DFT (r2SCAN) gives AuNa₄Br₂Cl (P2/m) an avg. NN distance at the Na site (6 neighbors) of 2.941 Å.
DFT (PBEsol) gives NaO₂F₂ (C2/m) an avg. NN distance at the Na site (6 neighbors) of 2.318 Å.
DFT (PBEsol) gives NaC₂O₂ (C2/m) an avg. NN distance at the Na site (6 neighbors) of 2.450 Å.
DFT (r2SCAN) predicts that Fr2Cs3NaH6 (Cm) has an avg. NN distance at the Na site (6 neighbors) of 2.798 Å.